DFT results

EAM (force field) run on Ag₇Al in I4/mmm, #139 (remark: without LO-TO splitting) finished: highest zone-center phonon frequency = 223 cm⁻¹
DFT (PBEsol) run on Ba₂AlSbO₆ in Fm3̄m, #225, fixed Sr₂AlSbO₆ cell (remark: without LO-TO splitting) finished: highest zone-center phonon frequency = 802 cm⁻¹